Simulation summary

* F_O substitution in the W(110)/amorphous Al₂O₃/W(110) sandwich containing 6.2 extra O per nm², 1.8 Å from the terminating plane of the electrode at interface 1, local bonding 1 Al + 3 W, density per area 8.8×10¹³ cm⁻²: LAK (remark: one site in one model; the defect moves or rebonds away from this site; only its sign was checked against measurements) Δφbn (positive if EWF rises) 0.27 eV
* bare Ir(111), S atom (bonded to H and C, and to Ir of the surface) of intact adsorbed EtSH, coverage 0.98 per nm²: RPBE ΔSCF on r²SCAN+rVV10 geometries (remark: its lab check passed, but had no case like this) EB(S 2p3/2) (EF = 0, calibrated to one experimental line) 163.57 eV
* amorphous MoO₃ slab with a surface OH density of 4.1 per nm², modeling the native oxide on molybdenum, reaction O-H* + MoCl5 → O-MoCl4* + HCl at a full inhibitor layer of 3-hexyne (bound by hexyne + H* → C6H11*; 2.7 per nm²), less one molecule per cell,, cell footprint 1.46 nm²: optB88-vdW//r²SCAN+rVV10 (remark: not checked against measurements; from a constrained structure, not a true saddle; one patch of a glass that a learned potential made; the constraint may raise the top; the products lie above the transition state) apparent barrier (transition state vs. separated reactants) -0.64 eV, transition-state destabilization by the inhibitor (positive if raised), inhibited minus uninhibited surface at their respective best sites -0.20 eV
* formation of EtCp_ads and H_ads from EtCpH_ads on the Ru(0001) slab, EtCpH: 1-ethylcyclopentadiene: r²SCAN+rVV10//rev-vdW-DF2 (remark: not checked against measurements) reaction energy at infinite separation of the adsorbed species -0.80 eV
* self-trapped holes (a peroxide at charge +2) in amorphous In-Ga-Zn oxide (In:Ga:Zn = 3:1:2), on atoms within a few Å of an O site at the top of the valence band, originally bonded to Ga at 1.86 Å, Zn at 1.98 Å, Zn at 2.16 Å, In at 2.21 Å: r²SCAN (remark: a learned potential made the glass; not checked against measurements, and a related check on crystals missed; one site in one model; the holes would rather be in the valence band) trap depth Ec − Et (2+/0) 1.09 eV, trap level Et − Ev (2+/0) -0.01 eV
* ZnO (zinc oxide), nitrogen substitutional on oxygen, charge +1, spin 1, about C1 symmetry, nucleus: O with 4 Zn at 1.95 to 1.99 Å, 3.17 Å from the atom with the most spin: DD-PBE0 on HSE06 geometries (remark: this charge is never the stable one) a_iso(¹⁷O) -2.44 MHz, b(¹⁷O) in A∥ = a + 2b -3.42 MHz, CQ(¹⁷O) -0.79 MHz, local spin population from Voronoi analysis 0.036 electrons
* V_O near the Al₂O₃/GaN(0001) interface, Ga-face (0001) GaN/a-Al₂O₃ interface 1, site 3.1 Å into the Al₂O₃, bonded to 3 Al: r²SCAN (remark: one site in one model; a metastable level in HSE06; the same calculation in HSE06 missed its lab check) (+1/0) charge transition level above the VBM of GaN 1.97 eV
* RuCl(CO)* → Ru(CO)* + Cl* on Ru/Si-terminated RuSi(110) with the CsCl structure: harmonic transition-state theory on rev-vdW-DF2 (remark: this method missed its lab check on barriers) 200 °C forward rate constant, log10(k/s⁻¹) 3.3, 300 °C forward rate constant, log10(k/s⁻¹) 5.0, 400 °C forward rate constant, log10(k/s⁻¹) 6.2, log10 kb (s⁻¹ per site, unit coverages) at 300 °C 11.6